At the r²SCAN + transition-state theory with r²SCAN vibrations level, orthorhombic palladium monosilicide (PdSi) (Pnma, orthorhombic) (Pd-rich by 0.2 at.%) (remark: this method missed its lab check on diffusion in compounds; a lower path may exist) shows an activation energy for net-transport (not tracer) diffusion of Si along the b axis at 300 °C of 0.93 eV, a log10 D_Si (cm²/s) at 100 °C, ∥ b, net transport, not tracer of -16.4, a log10 D_Si (cm²/s) at 300 °C, ∥ b, net transport, not tracer of -12.0, a log10 D_Si (cm²/s) at 400 °C, ∥ b, net transport, not tracer of -10.8, a pre-exponential factor of the net-transport (non-tracer) diffusion coefficient of Si along the b axis of 0.0001 cm²/s and a V_a of D_Si parallel to the b-axis (net-transport diffusivity, not tracer) of 0.28 atomic volumes.

At the RPBE + transition-state theory with r²SCAN vibrations level, TiSi2 (Fddd) (0.2 at.% excess Si, with a the shortest axis and c the longest) (remark: the same calculation in r2SCAN missed its lab check on diffusion in compounds; leaves out a mechanism that could be faster; a lower path may exist) shows a local Arrhenius slope at 300 °C, as an activation energy, of the net-transport (not tracer) diffusivity of Si in the a direction of 1.45 eV, a log10 D_Si (cm²/s) at 100 °C, ∥ a, net transport, not tracer of -22.7, a log10 D_Si (cm²/s) at 300 °C, ∥ a, net transport, not tracer of -15.9 and a log10 D_Si (cm²/s) at 400 °C, ∥ a, net transport, not tracer of -14.0.

At the RPBE + transition-state theory with r²SCAN vibrations level, orthorhombic zirconium monosilicide (ZrSi) (Cmcm, orthorhombic) (ideal stoichiometry) (remark: the same calculation in r2SCAN missed its lab check on diffusion in compounds; a lower path may exist) shows an activation energy for net-transport (not tracer) diffusion of Si along the b axis at 300 °C of 6.35 eV, a log10 D_Si (cm²/s) at 100 °C, ∥ b, net transport, not tracer of -84.7, a log10 D_Si (cm²/s) at 300 °C, ∥ b, net transport, not tracer of -54.8 and a log10 D_Si (cm²/s) at 400 °C, ∥ b, net transport, not tracer of -46.5.

At the r²SCAN + transition-state theory with r²SCAN vibrations level, orthorhombic yttrium monosilicide (YSi) (Cmcm, orthorhombic) (Y-rich by 0.2 at.%) (remark: this method missed its lab check on diffusion in compounds; a lower path may exist) shows an activation energy for net-transport (not tracer) diffusion of Si along the b axis at 300 °C of 4.12 eV, a log10 D_Si (cm²/s) at 100 °C, ∥ b, net transport, not tracer of -56.9, a log10 D_Si (cm²/s) at 300 °C, ∥ b, net transport, not tracer of -37.4, a log10 D_Si (cm²/s) at 400 °C, ∥ b, net transport, not tracer of -32.0, a pre-exponential factor of the net-transport (non-tracer) diffusion coefficient of Si along the b axis of 0.07 cm²/s and a V_a of D_Si parallel to the b-axis (net-transport diffusivity, not tracer) of 0.93 atomic volumes.

According to RPBE + transition-state theory with r²SCAN vibrations, orthorhombic hafnium disilicide (HfSi2) (Cmcm, orthorhombic) (Hf-rich by 0.2 at.%) (remark: the same calculation in r2SCAN missed its lab check on diffusion in compounds; a lower path may exist) has an activation energy for net-transport (non-tracer) diffusion of Si along the c axis at 300 °C of 0.32 eV, a base-10 logarithm of the net-transport diffusion coefficient of silicon along [001], as distinct from its tracer value, in cm²/s at 100 °C of -9.2, a base-10 logarithm of the net-transport diffusion coefficient of silicon along [001], as distinct from its tracer value, in cm²/s at 300 °C of -7.7 and a base-10 logarithm of the net-transport diffusion coefficient of silicon along [001], as distinct from its tracer value, in cm²/s at 400 °C of -7.3.

At the RPBE + transition-state theory with r²SCAN vibrations level, cubic trimolybdenum silicide (Mo3Si) (Pm-3n, cubic) (Si-rich by 0.2 at.%) (remark: the same calculation in r2SCAN missed its lab check on diffusion in compounds; a lower path may exist) shows an Arrhenius activation energy of the Si net-transport diffusion coefficient (not the tracer one) at 300 °C of 2.74 eV, a log₁₀ of the Si diffusivity for net mass transport (not the tracer diffusivity) in cm²/s at 100 °C of -42.0, a log₁₀ of the Si diffusivity for net mass transport (not the tracer diffusivity) in cm²/s at 300 °C of -29.0 and a log₁₀ of the Si diffusivity for net mass transport (not the tracer diffusivity) in cm²/s at 400 °C of -25.5.

At the RPBE + transition-state theory with r²SCAN vibrations level, Hf2Si (I4/mcm) (stoichiometric crystal) (remark: the same calculation in r2SCAN missed its lab check on diffusion in compounds; a lower path may exist) shows a local Arrhenius slope −k_B ∂ln D/∂(1/T) at 300 °C for net-transport, non-tracer D of Si within the basal plane of 5.86 eV, a log10 of the mass-transport (not tracer) diffusion coefficient of Si in cm²/s at 100 °C in the basal plane of -78.5, a log10 of the mass-transport (not tracer) diffusion coefficient of Si in cm²/s at 300 °C in the basal plane of -50.9 and a log10 of the mass-transport (not tracer) diffusion coefficient of Si in cm²/s at 400 °C in the basal plane of -43.2.

At the r²SCAN + transition-state theory with r²SCAN vibrations level, orthorhombic zirconium disilicide (ZrSi2) (Cmcm, orthorhombic) (Si-rich by 0.2 at.%) (remark: this method missed its lab check on diffusion in compounds; a lower path may exist) shows an activation energy for net-transport (not tracer) diffusion of Si along the b axis at 300 °C of 3.26 eV, a log10 D_Si (cm²/s) at 100 °C, ∥ b, net transport, not tracer of -43.2, a log10 D_Si (cm²/s) at 300 °C, ∥ b, net transport, not tracer of -27.9, a log10 D_Si (cm²/s) at 400 °C, ∥ b, net transport, not tracer of -23.6, a pre-exponential factor of the net-transport (non-tracer) diffusion coefficient of Si along the b axis of 7 cm²/s and a V_a of D_Si parallel to the b-axis (net-transport diffusivity, not tracer) of 1.28 atomic volumes.

According to PBEsol + transition-state theory with r²SCAN vibrations, cubic cobalt disilicide (CoSi2) (Fm-3m, cubic) (Si-rich by 0.2 at.%) (remark: the same calculation in r2SCAN missed its lab check on diffusion in compounds; a lower path may exist) has an Arrhenius activation energy of the Si net-transport diffusion coefficient (not the tracer one) at 300 °C of 2.55 eV.

At the RPBE + transition-state theory with r²SCAN vibrations level, TiSi (Pnma) (stoichiometric crystal) (remark: the same calculation in r2SCAN missed its lab check on diffusion in compounds; leaves out a mechanism that could be faster; a lower path may exist) shows an activation energy for net-transport (non-tracer) diffusion of Si along the c axis at 300 °C of 4.72 eV, a base-10 logarithm of the net-transport diffusion coefficient of silicon along [001], as distinct from its tracer value, in cm²/s at 100 °C of -63.4, a base-10 logarithm of the net-transport diffusion coefficient of silicon along [001], as distinct from its tracer value, in cm²/s at 300 °C of -41.2 and a base-10 logarithm of the net-transport diffusion coefficient of silicon along [001], as distinct from its tracer value, in cm²/s at 400 °C of -35.0.

According to RPBE + transition-state theory with r²SCAN vibrations, orthorhombic scandium monosilicide (ScSi) (Cmcm, orthorhombic) (ideal stoichiometry) (remark: the same calculation in r2SCAN missed its lab check on diffusion in compounds; a lower path may exist) has an activation energy for net-transport (not tracer) diffusion of Si along the b axis at 300 °C of 4.75 eV, a log10 D_Si (cm²/s) at 100 °C, ∥ b, net transport, not tracer of -63.0, a log10 D_Si (cm²/s) at 300 °C, ∥ b, net transport, not tracer of -40.6 and a log10 D_Si (cm²/s) at 400 °C, ∥ b, net transport, not tracer of -34.4.

At the RPBE + transition-state theory with r²SCAN vibrations level, hexagonal pentatitanium trisilicide (Ti5Si3) (P6_3/mcm, hexagonal) (Ti-rich by 0.2 at.%) (remark: the same calculation in r2SCAN missed its lab check on diffusion in compounds; a lower path may exist) shows a local Arrhenius slope −k_B ∂ln D/∂(1/T) at 300 °C for net-transport, non-tracer D of Si within the basal plane of 3.97 eV, a log10 of the mass-transport (not tracer) diffusion coefficient of Si in cm²/s at 100 °C in the basal plane of -56.6, a log10 of the mass-transport (not tracer) diffusion coefficient of Si in cm²/s at 300 °C in the basal plane of -37.8 and a log10 of the mass-transport (not tracer) diffusion coefficient of Si in cm²/s at 400 °C in the basal plane of -32.7.

At the r²SCAN + transition-state theory with r²SCAN vibrations level, RhSi (Pnma) (stoichiometric crystal) (remark: this method missed its lab check on diffusion in compounds; a lower path may exist) shows an activation energy for net-transport (non-tracer) diffusion of Si along the c axis at 300 °C of 3.41 eV, a base-10 logarithm of the net-transport diffusion coefficient of silicon along [001], as distinct from its tracer value, in cm²/s at 100 °C of -46.0, a base-10 logarithm of the net-transport diffusion coefficient of silicon along [001], as distinct from its tracer value, in cm²/s at 300 °C of -29.9, a base-10 logarithm of the net-transport diffusion coefficient of silicon along [001], as distinct from its tracer value, in cm²/s at 400 °C of -25.5, a D_0 of Si for net transport (not tracer), ∥ c of 1 cm²/s and an activation volume for net-transport (non-tracer) diffusion of Si along the c axis of 0.18 atomic volumes.